Within HSE06 ΔSCF, a Si atom (bonded to 4 O at 1.61 to 1.64 Å; 6.1 Å into the amorphous SiO2 from the interface at the N face (000-1) of GaN) (the higher in binding energy of 2 such) in a stack of SiO₂ on polar-face GaN (remark: atoms' shifts narrowly missed their lab check; one small model of the interface; the frozen core made Si's shifts 12% too large in test molecules) is found to have a Si 2p binding energy shift relative to the average inside the amorphous SiO₂ of 0.13 eV.

Within PBEsol ΔSCF on HSE06 geometries, a Si atom (bonded to 4 O at 1.59 to 1.77 Å; 3.3 Å from the defect's centre; 2.0 Å into the amorphous SiO2 from the interface) at an O vacancy (charge +2; 1.2 Å into the amorphous Al2O3 from the interface) in a stack of a-Al₂O₃/a-SiO₂ stack (remark: atoms' shifts narrowly missed their lab check; one small model of the interface; includes a wider rearrangement of the stack; the frozen core made Si's shifts 12% too large in test molecules) is found to have a ΔE_B(Si 2p) referenced to the average line position inside the a-SiO₂ layer without the defect of 2.03 eV, an initial-state term of the Si 2p XPS chemical shift, measured from the mean peak position within the amorphous SiO₂ layer of the model without the defect of 2.26 eV and a total minus initial-state Si 2p BE shift, both measured from the mean line inside the amorphous SiO₂ with the defect absent of -0.23 eV.

A N self-interstitial in β-N₄Si₃ (charge -1, on the N site with 3 Si at 1.73 to 1.74 Å, atom: Si with 5 N at 1.74 to 1.84 Å, 1.8 Å from the defect) was studied in HSE06 ΔSCF on r2SCAN geometries (remark: such values missed their lab check; the frozen core may make Si's shifts 10 to 20% too large), where its Si 2p BE shift vs. pristine crystal equals -0.84 eV.

A Si atom (bonded to 4 O at 1.61 to 1.63 Å; 5.7 Å into the amorphous SiO2 from the interface) in a stack of SiO₂ on the (001) surface of relaxed Si₀.₅Ge₀.₅ was studied in HSE06 ΔSCF (remark: atoms' shifts narrowly missed their lab check; one small model of the interface; the alloy is an ordered stand-in; the frozen core made Si's shifts 12% too large in test molecules; includes this model's interface dipole), where its Si 2p binding energy shift relative to the average inside the Si₀.₅Ge₀.₅ layer equals 4.39 eV.

A Si atom (bonded to 4 O at 1.60 to 1.62 Å; 3.9 Å into the amorphous SiO2 from the interface) in a stack of (110)Si/SiO₂ structure was studied in PBEsol ΔSCF on HSE06 geometries (remark: atoms' shifts narrowly missed their lab check; one small model of the interface; the frozen core made Si's shifts 12% too large in test molecules; includes this model's interface dipole), where its Si 2p CLS vs. mean BE inside the Si equals 3.48 eV, its initial-state component of the Si 2p chemical shift from the mean peak position inside the silicon equals 1.16 eV and its core-hole screening contribution to the Si 2p shift with respect to the average line inside the elemental silicon equals 2.32 eV.

A Si atom (bonded to 2 Si at 2.32 to 2.35 Å and 1 Ge at 2.39 Å; 2.4 Å from the defect's centre; 4.6 Å into the Si0.75Ge0.25 from the interface) at a Si vacancy (charge -1; spin moment 1 μB; 4.5 Å into the Si0.75Ge0.25 from the interface) in a stack of SiO₂ on strained Si₀.₇₅Ge₀.₂₅(110) lattice-matched in plane to Si was studied in r2SCAN ΔSCF on HSE06 geometries (remark: atoms' shifts narrowly missed their lab check; one small model of the interface; the mean of any spin-split line; includes a move of the unpaired electrons, which photoemission may not show; the frozen core made Si's shifts 12% too large in test molecules), where its Si 2p chemical shift relative to the same atom in the absence of the defect equals -0.90 eV.

A Si atom (bonded to 2 O at 1.62 to 1.65 Å and 2 Ge at 2.32 to 2.37 Å; 0.9 Å into the Si0.25Ge0.75 from the interface) in a stack of SiO2 on relaxed Si0.25Ge0.75(001) was studied in HSE06 ΔSCF (remark: atoms' shifts narrowly missed their lab check; one small model of the interface; the alloy is an ordered stand-in; the frozen core made Si's shifts 12% too large in test molecules), where its Si 2p binding energy shift relative to the average inside the Si₀.₂₅Ge₀.₇₅ layer equals 1.46 eV.

Within r2SCAN ΔSCF, a W interstitial defect in 4H-CSi in P6₃mc (4H polytype, charge 0, atom: Si with 4 C at 1.78 to 2.02 Å and 1 W at 2.24 Å, 2.2 Å from the defect) (remark: such values missed their lab check; the frozen core may make Si's shifts 10 to 20% too large) is found to have a silicon 2p core-electron binding energy minus its value at the same site in the defect-free lattice of 0.06 eV, a Si 2p BE shift referenced to the mean over Si sites in the pristine host of 0.08 eV, an initial-state contribution to the Si 2p core-level shift relative to the same site in the perfect crystal of 0.31 eV and a final-state relaxation contribution to the Si 2p BE shift from the perfect-lattice value at the same site of -0.25 eV.

A Si atom (bonded to 4 O at 1.59 to 1.64 Å; 2.2 Å from the defect's centre; 3.0 Å into the amorphous SiO2 from the interface) at interstitial H (charge +1; 2.2 Å into the amorphous SiO2 from the interface) in a stack of m-HfO₂(001) on a-SiO₂ was studied in HSE06 ΔSCF (remark: atoms' shifts narrowly missed their lab check; one small model of the interface; includes a wider rearrangement of the stack; the frozen core made Si's shifts 12% too large in test molecules), where its Si 2p chemical shift relative to the same atom in the absence of the defect equals 0.28 eV.

Within r2SCAN ΔSCF on HSE06 geometries, a Si atom (bonded to 3 O at 1.66 to 1.67 Å; 1.7 Å from the defect's centre; 3.7 Å into the amorphous SiO2 from the interface) at an O vacancy (charge -1; spin moment 1 μB; 2.7 Å into the amorphous SiO2 from the interface) in a stack of SiO₂/Si₃N₄ (remark: atoms' shifts narrowly missed their lab check; one small model of the interface; the mean of any spin-split line; the frozen core made Si's shifts 12% too large in test molecules; includes this model's interface dipole) is found to have a ΔE_B(Si 2p) referenced to the average line position inside the a-Si₃N₄ layer without the defect of -1.86 eV.

A Si atom (bonded to 2 O at 1.63 to 1.65 Å and 2 Si at 2.39 to 2.50 Å; 2.7 Å from the defect's centre; 0.5 Å into the Si from the interface) at interstitial H (charge -1; 0.7 Å into the Si from the interface) in a stack of (001)Si/Si₄O₅N₂ structure was studied in PBEsol ΔSCF on HSE06 geometries (remark: atoms' shifts narrowly missed their lab check; one small model of the interface; the frozen core made Si's shifts 12% too large in test molecules), where its Si 2p chemical shift relative to the same atom in the absence of the defect equals -0.64 eV, its initial-state part of the defect-induced Si 2p BE shift (same atom, with vs. without the defect) equals -0.55 eV and its final-state (screening) contribution to the Si 2p binding energy shift relative to the same atom in the defect-free structure equals -0.09 eV.

A Si atom (bonded to 4 O at 1.63 to 1.65 Å; 0.2 Å into the amorphous ZrO2 from the interface) in a stack of a-ZrO₂/a-SiO₂ stack was studied in PBEsol ΔSCF on HSE06 geometries (remark: atoms' shifts narrowly missed their lab check; one small model of the interface; the frozen core made Si's shifts 12% too large in test molecules; includes this model's interface dipole), where its Si 2p binding energy shift relative to the average inside the amorphous SiO₂ equals -0.39 eV, its initial-state Si 2p CLS (vs. a-SiO₂ interior average) equals 0.09 eV and its Si 2p final-state shift vs. the mean BE inside the a-SiO₂ layer equals -0.48 eV.

Within r2SCAN ΔSCF on HSE06 geometries, a Si atom (bonded to 4 O at 1.59 to 1.65 Å; 3.4 Å from the defect's centre; 2.3 Å into the amorphous SiO2 from the interface at the C face (000-1) of 4H-SiC) at interstitial O (charge +1; spin moment 1 μB; 0.8 Å into the 4H-SiC from the interface at the C face (000-1) of 4H-SiC) in a stack of 4H-SiC with a nitrided SiO₂ dielectric on its polar faces (remark: atoms' shifts narrowly missed their lab check; one small model of the interface; the mean of any spin-split line; a lower structure may be missing; the frozen core made Si's shifts 12% too large in test molecules; includes this model's interface dipole) is found to have an E_B(Si 2p) − ⟨E_B⟩(Si 2p inside defect-free 4H-SiC) of 3.18 eV.

Within HSE06 ΔSCF on r2SCAN geometries, a complex of a Sn-on-Ge substitution and a F interstitial defect in zincblende Si₀.₅Ge₀.₅ (an ordered alloy, charge -1, atom: Si with 1 F at 1.80 Å, 3 Ge at 2.40 Å and 1 Sn at 2.63 Å, 1.8 Å from the defect) (remark: such values missed their lab check; one k-point can split like atoms by about 0.3 eV; the frozen core may make Si's shifts 10 to 20% too large) is found to have a Si 2p BE shift vs. pristine crystal of -0.01 eV.

Within HSE06 ΔSCF on r2SCAN geometries, Si on Ga's site next to interstitial N in wurtzite GaN in P63mc (charge 0, atom: Si with 4 N at 1.66 to 1.79 Å, part of the defect) (remark: such values missed their lab check; the frozen core may make Si's shifts 10 to 20% too large) is found to have a ΔE_B(Si 2p) relative to Si_Ga (q = +1) of -1.11 eV.

A complex of N on a lattice site and the vacancy in Si (charge +1, atom: Si with 1 N at 1.84 Å and 3 Si at 2.37 to 2.42 Å, 1.8 Å from the defect) was studied in HSE06 ΔSCF on r2SCAN geometries (remark: such values missed their lab check; one k-point can split like atoms by about 0.3 eV; the frozen core may make Si's shifts 10 to 20% too large), where its Si 2p BE shift vs. pristine crystal equals 1.15 eV.